stannite CuGaS4Zn2, [001] axis strained uniaxially by +2%; r²SCAN; hole effective mass m_h* harmonically averaged over directions: 0.528 mₑ; E(ε) − E(0): 1.499 meV/atom; uniaxial stress (tension positive): 1.302 GPa
cubic Au7Pt (Fm-3m, #225); EAM (force field) (remark: without LO-TO splitting); top zone-centre optical mode: 130 cm^-1
PtBrCl (Cc), +1% biaxial strain in the (010) plane; rev-vdW-DF2; longest center-to-vertex distance in the Br coordination polyhedron: 2.440 Å; out-of-plane strain normal to (010): -0.777 %
monoclinic GeO4Sn (P2_1/c, #14), (001) in-plane biaxial strain of +3%; GGA-PBE; mean atomic volume: 12 Å³/atom
orthorhombic FeH2Ti (Cmmm, #65); rSCAN (remark: doubtful); calculated E_gap: 0.0 eV
monoclinic LuO7Si2Ti (C2/c, #15); r²SCAN (remark: doubtful); electron band mass: 5.51 mₑ
hexagonal MgS (P6_3mc, #186), at 4.5 GPa; HSE06@PBE; calculated direct gap E_g,dir: 4.857 eV
NbMo3S7Se (Pm), +3% biaxial strain in the (001) plane; r²SCAN+D3(BJ); length of lattice vector a: 5.767 Å; lattice parameter b: 3.329 Å; c-axis length: 12.13 Å; calculated density: 4.878 g/cm³; ⟨d_NN⟩: 2.441 Å; minimum first-shell coordination distance d_min of Mo: 2.423 Å
rhombohedral AuIn (R-3m, #166); PBE+D3(BJ); near-Fermi-level density of states (DOS, window half-width ≈ 0.2 eV): 0.350 states/eV per atom
orthorhombic BaCaO6Zr2 (Cmmm, #65); rigid-ion Morse (force field); mean atomic volume: 14 Å³/atom
trigonal Al2Ga3InN6 (P3m1, #156); PBE+D3; electron band mass: 0.19 mₑ
orthorhombic NbO6SbSr2 (Amm2, #38); GGA-PBEsol; E_f: -2.6 eV/atom